Computed values

Crystal; Symmetry; System; Method; min. optical phonon freq. at Γ (imag. as negative) [cm^-1]; Average high-frequency dielectric constant; Static refractive index n(0) averaged over directions
AgC5N6H3; P21/c; +2.4% uniaxial strain along [001]; r2SCAN; 18.38; 3.488; 1.868